Computed values

[transition-state theory on ωB97M-V//r2SCAN+rVV10] amorphous SiO2 with 4.1 OH per 100 Å² of surface, tetrakis(dimethylamido)hafnium adsorbed on a full inhibitor layer of 2,2,6,6-tetramethyl-3,5-heptanedione (enol) (bound by Hthd + OH* → C11H19O2* + H2O; 1.4 per nm²), surface cell area 1.45 nm², p = 10 Pa (remark: not checked against measurements; one patch of a glass that a learned potential made; the reference layer relaxed to a lower form; the slab has a lower form; with estimated vibrations): log10 θ_eq of the intact molecule at 250 °C, neglecting reactions = -6.3